Simulation summary

With r2SCAN meta-GGA, we obtain for Be8 Cu7 Ni2 Pb1 in P4/nmm a ρ of 7.17 g/cm3, an energy above the convex hull of competing phases of 35 meV atom⁻¹, an atomisation energy per atom of 4.02 eV per atom and a total density of states (TDOS) at E_F of 0.32 per eV per atom.
With SCAN, we obtain for Mn3 N3 O1 Sb1 in R3m a ρ of 5.40 g/cm3 and a total density of states (TDOS) at E_F of 0.05 per eV per atom.
Calculations on the (001) surface of ZrAl2Ge in I4/mmm with r2SCAN meta-GGA yield a surface energy σ of 1.09 J/m^2.
Calculations on Ca2 Ni1 O4 in Cmce with r2SCAN meta-GGA yield a magnetization M of 0.00 Bohr magnetons per atom.
With r2SCAN meta-GGA, we obtain for N2 O1 Sc3 in Immm a ρ of 4.42 g/cm3, an energy above the convex hull of competing phases of -4 meV atom⁻¹, an atomisation energy per atom of 6.69 eV per atom and a total density of states (TDOS) at E_F of 0.20 per eV per atom.
With HSE06 hybrid DFT, we obtain for Bi2 O32 Sn23 Sr7 in P1 a calculated E_gap with SO coupling of 1.10 eV and a ρ of 5.82 g/cm3.
Calculations on Sr2ZnNiO5 in P-62m with r2SCAN+U (remark: the crystal is unstable) yield a reaction energy for O2 evolution of -4.32 eV per molecule.
Calculations on an isolated Ag impurity in B2 Sc1 W1 in Cmcm with r2SCAN meta-GGA yield an Ag solution energy E_sol of 1.65 eV, a solution enthalpy ΔH_sol of Ag at the solid solubility limit of 1.86 eV and an Ag-induced volume change per dopant atom of 2.3 Å³.
Calculations on Hg2 Pd1 in P4/mmm with r2SCAN meta-GGA yield a ρ of 12.61 g/cm3, an energy above the convex hull of competing phases of -8 meV atom⁻¹, an atomisation energy per atom of 1.86 eV per atom and a total density of states (TDOS) at E_F of 0.39 per eV per atom.
With r2SCAN+rVV10, we obtain for PdSe2O5 in C2/c a bulk modulus B of 29 GPa.
With r2SCAN meta-GGA, we obtain for Hf3 Nb2 Sb3 in I4cm an atomic volume of 20.8 Å^3/atom.
With r2SCAN meta-GGA, we obtain for Hf9 N8 Te8 in R-3m a shear modulus of 42 GPa and an E of 110 GPa.